Calculated properties

| compound | symmetry | functional | result | measured |
|---|---|---|---|---|
| Ti3Sn | Pm-3m | PBEsol | density 6.26 g/cm³; energy above the convex hull of competing phases 39 meV/atom; density of states at the Fermi level 1.30 per eV per atom | Ti3Sn (P63/mmc): density = 6 g/cm³ |
| Ba(BrO3)2 | No. 15 | r2SCAN+rVV10 | density 4.21 g/cm³; energy above the convex hull of competing phases 102 meV/atom; energy of cohesion 3.27 eV atom⁻¹ | - |
| Cu4MnSe4 | No. 121 | HSEsol | density 6.03 g/cm³; energy above the convex hull of competing phases 64 meV/atom | - |
| Sc5Sb3S | P63/mcm | r2SCAN | density 5.39 g/cm³; energy above the convex hull of competing phases 4 meV/atom; energy of cohesion 4.69 eV atom⁻¹; density of states at the Fermi level 0.62 per eV per atom | - |
| As2Se5 | No. 43 | r2SCAN | density 3.88 g/cm³; energy above the convex hull of competing phases 30 meV/atom; energy of cohesion 2.70 eV atom⁻¹ | As2Se5 (amorphous, glass): density = 4.53 g/cm³ |
| FeCo5Ga6 | Immm | r2SCAN | density 9.05 g/cm³; energy above the convex hull of competing phases 73 meV/atom; energy of cohesion 3.92 eV atom⁻¹; density of states at the Fermi level 0.30 per eV per atom | - |
| Na2ZrBr6 | No. 148 | r2SCAN+rVV10 | density 3.81 g/cm³; energy above the convex hull of competing phases -14 meV/atom; energy of cohesion 3.60 eV atom⁻¹ | - |
| Ni2V4O9 | No. 15 | r2SCAN+U+rVV10 | density 5.22 g/cm³; energy above the convex hull of competing phases 20 meV/atom | - |
| SrCeH4 | No. 123 | PBEsol | density 4.46 g/cm³; energy above the convex hull of competing phases 50 meV/atom; density of states at the Fermi level 0.90 per eV per atom | - |
| La2CuFeO6 | R-3 | r2SCAN | density 6.99 g/cm³; energy above the convex hull of competing phases -24 meV/atom; energy of cohesion 5.90 eV atom⁻¹ | - |
| Sc4SeS3 | Cmmm | r2SCAN | density 4.00 g/cm³; energy above the convex hull of competing phases 32 meV/atom; density of states at the Fermi level 0.46 per eV per atom | - |
| Cu4GaSn | P-6m2 | r2SCAN | density 8.65 g/cm³; energy above the convex hull of competing phases 176 meV/atom; energy of cohesion 3.51 eV atom⁻¹; density of states at the Fermi level 0.25 per eV per atom | - |
| Ba2(NO3)(OH)3 | No. 189 | rev-vdW-DF2 | density 4.07 g/cm³; energy above the convex hull of competing phases -7 meV/atom | - |
| Ca4AsCl5 | No. 12 | r2SCAN | density 2.43 g/cm³; energy above the convex hull of competing phases 16 meV/atom; energy of cohesion 4.20 eV atom⁻¹ | - |
| Ca3HgBi2 | No. 164 | r2SCAN | density 6.70 g/cm³; energy above the convex hull of competing phases 21 meV/atom; energy of cohesion 2.76 eV atom⁻¹; density of states at the Fermi level 0.00 per eV per atom | - |
| Bi2O3 | P-421c | r2SCAN+rVV10 | density 9.25 g/cm³; energy above the convex hull of competing phases 13 meV/atom; energy of cohesion 4.06 eV atom⁻¹ | density = 9.14 g/cm³ (β, tetragonal); Bi2O3 (P21/c): cohesive energy = 3.61 eV per atom (heats of formation) |